Within HISS, the complex formed by C on the O site and a H interstitial defect (C_O–H_i) in monoclinic HfO2 in P21/c (3-fold Hf-coordinated O site, mean distance 2.08 Å, total magnetic moment 0 μB for q = +3 and 1 μB for q = +2, metastable configuration for q = +3) (remark: it has rearranged away from the named sites; one charge is never the lowest (negative U); one vibration describes it poorly; the host also self-traps holes; such values missed their lab check) is found to have an emission bandwidth at 0 K for hole capture by a center of charge +2 of 0.42 eV.

the reaction Cu(hfac)(vtms)* → Cu(vtms)* + hfac* on Al-terminated θ-CuAl2(001) precovered with 21.9 Cu per nm² (1.83 nm² cell, hfac: hexafluoroacetylacetonate, vtms: vinyltrimethylsilane, SiC5H12) was studied in harmonic transition-state theory on optB88-vdW//rev-vdW-DF2 (remark: the same calculation in rev-vdW-DF2 missed its lab check on clean surfaces' barriers; the surface itself rearranges; the layer rearranges into a lower form than its reference; it may split as it lands; the saddle has no imaginary mode on a rigid slab; counts from the reactant's rearranged layer; the layer is metastable; may be too fast, as any rise to the separated fragments isn't counted), where its log10(k1/s⁻¹), forward step, T = 200 °C equals 11.6, its log10(k1/s⁻¹), forward step, T = 300 °C equals 11.7 and its log10(k1/s⁻¹), forward step, T = 400 °C equals 11.8.

The reaction O-[C10H23Si]* + MoCl5 → O-MoCl4* + [C10H23Si]Cl at a full inhibitor layer of (dimethylamino)dimethyl(octyl)silane (bound by SiMe2(nOct)(NMe2) + H* → SiC10H23* + C2H7N; 2.7 per nm²), less one molecule per cell, on a-Al2O3 with an OH site density of 7.2 sites/nm² (surface cell area 1.11 nm², p = 10 Pa) was studied in transition-state theory on rev-vdW-DF2//r2SCAN+rVV10 (remark: not checked against measurements; an unconfirmed saddle; energies may be too low, as the slab itself rearranged; one patch of a glass that a learned potential made; the separated products may be too high; the slab has a lower form; with estimated vibrations), where its log10 of the net rate per site in s⁻¹ at 250 °C, ignoring competing reactions equals -4.8, its log10 of the net rate per site in s⁻¹ at 400 °C, ignoring competing reactions equals -4.1 and its log10 of the net rate per site in s⁻¹ at 550 °C, ignoring competing reactions equals -3.6.

Within PBEsol (partly with r2SCAN force constants) + T-matrix and Boltzmann transport, Er on the Zn site (ErZn) in ZnO (charge state +1, free-carrier scattering neglected, defect concentration 1 × 10²⁰ cm⁻³) (remark: the same calculation in r2SCAN missed its lab check on dopants that give free carriers; the defect's scattering is probably a little low) is found to have a mean phonon relaxation rate due to defect scattering at 1.5 THz of 93 ns⁻¹, a mean phonon relaxation rate due to defect scattering at 2 THz of 73 ns⁻¹, a mean phonon relaxation rate due to defect scattering at 3 THz of 41 ns⁻¹ and a mean phonon relaxation rate due to defect scattering at 4 THz of 23 ns⁻¹.

Within r2SCAN+rVV10, Pca2₁ HfO2 with 12.5% Ti on the cation sites ((001) thin film under -2% biaxial strain, one quasirandom Hf28Ti4O64 supercell) is found to have an average Born effective charge of Ti of 5.19 e, an average Born effective charge of Hf of 5.26 e and an average Born effective charge of O of -2.63 e.

Within LAK + Landauer transport, S at the Σ3 (111)[1-10] symmetric tilt grain boundary in bcc Mo (interstitial, 1.45 solute atoms per nm²) (remark: the same calculation in r2SCAN missed its lab check on pure metals' clean boundaries; may not be converged) is found to have a ΔγGB (specific resistance change from the clean GB) of 0.075 fΩ m², a Sharvin-corrected specific resistance of 0.883 fΩ m², a mean electron reflection probability of 50.6 % and a Landauer conductance per unit area of 0.5736 ×10¹⁵ S/m².

Within DFT (PBEsol), polar orthorhombic ZrO2 (S.G. 29, Pca21), 3.12% O site vacancies, uncompensated ((001) film, ε_biaxial = +2%, Zr32O62 per cell, monodomain, long axis ∥ x_1, P (vs. fluorite) along +x_3) (remark: not checked against measurements) is found to have a C44 of 77 GPa, a C55 of 72 GPa and a C66 of 101 GPa.

Within RPBE-D3//r2SCAN+rVV10, atomic F adsorbed on hydroxylated monoclinic ZrO2(-111), with 2.3 terminal OH, 2.3 bridging OH and 2.3 H2O per nm² (adsorbate loading of 0.75 per nm²) (remark: not checked against measurements) is found to have an adsorption energy (negative if bound) of -2.52 eV and an adsorption energy referenced to half a gas-phase F2 molecule of -1.54 eV.

Within scalar-relativistic r2SCAN, the Ni–Rh pair (neutral atoms, isolated) (most stable electronic state found within the spin-unrestricted approach) is found to have an excess of α over β electrons at an interatomic distance of 0.7 Å of 3, an excess of α over β electrons at an interatomic distance of 0.8 Å of 3, an excess of α over β electrons at an interatomic distance of 0.9 Å of 3, an excess of α over β electrons at an interatomic distance of 1 Å of 3, an excess of α over β electrons at an interatomic distance of 1.1 Å of 3 and an excess of α over β electrons at an interatomic distance of 1.2 Å of 1.

The reaction RuCp2 → Ru(C5H5)* + C5H5* (RuCp2 = bis(cyclopentadienyl)ruthenium) on clean NiAl(110) surface (0.92 nm² supercell) was studied in rev-vdW-DF2//r2SCAN+rVV10 (remark: not checked against measurements; other bonds change too), where its reaction energy to the adsorbed products relative to the separated reactants (annealed surface) equals -0.55 eV.

C on Si's site near the interface of SiO2 on the polar faces of 4H-SiC (0.8 Å into the 4H-SiC from interface 1, the Si face, (0001), of 4H-SiC against SiO2) was studied in TASK (remark: one site in one model; a metastable level in HSE06; the same calculation in HSE06 missed its lab check), where its ε(0/-1) − E_VBM, 4H-SiC equals 2.41 eV and its ε(-1/-2) − E_VBM, 4H-SiC equals 2.70 eV.

the gas-phase dissociative ionization e⁻ + SiHFBr → SiFBr⁺ + H + 2 e⁻ was studied in B2GP-PLYP-D3(BJ)//ωB97X-D3(BJ) (remark: not checked against measurements), where its thermodynamic threshold energy at 0 K equals 11.64 eV.

P on Sb's site in zinc-blende InSb in F-43m (with the pure elements as reservoirs) was studied in HSE06 hybrid DFT (remark: an unsure finite-size correction; not checked against measurements), where its formation energy with the Fermi level at midgap equals 0.01 eV, its most stable charge state with the Fermi level at midgap equals 0.00 e and its formation energy (charge 0, Fermi level at VBM) equals 0.01 eV.

Within HSE06 on r2SCAN geometries, a Zn atom (neighbours O at 1.94, 1.98 and 2.00 Å; nearest metal Ga at 2.80 Å; 1.84 Å from the defect) at an O vacancy (charge +1; the missing O was bonded to 1 Ga and 2 Zn; nearest metals Zn at 1.8 Å, Ga at 1.9 Å, Zn at 2.3 Å, Zn at 3.5 Å and Zn at 3.6 Å) in non-crystalline In–Ga–Zn oxide with [In]:[Ga]:[Zn] = 1:1:4 (remark: a learned potential made the glass; this form is never the stable one in HSE06) is found to have a s-orbital spin population in the atom's PAW sphere of 0.042 electrons, an α minus β p-electron population in the atom's PAW sphere of 0.045 electrons and a d-orbital spin population in the atom's PAW sphere of 0.005 electrons.

Within rev-vdW-DF2, an ordered monolayer of the phosphonic acid C6H6F9O3P (R-PO(OH)2 → RPO3H* + ½ H2, R = 1H,1H,2H,2H-perfluorohexyl) on clean W(110) (1-molecule cell, 2.83 molecules/nm²) (remark: this kind of calculation missed its lab check; such tilts were far too large) is found to have an angle between the chain axis and the surface normal of 55 °.

tetragonal (P42/nmc) ZrO2 with La on 3.12% of the cation sites and F on 1.56% of the anion sites (stress-free, one quasi-random Zr31LaO63F cell) was studied in r2SCAN meta-GGA (remark: the same calculation in r2SCAN+rVV10 missed its lab check), where its E − E_Pca2_1 equals 30.1 meV per formula unit.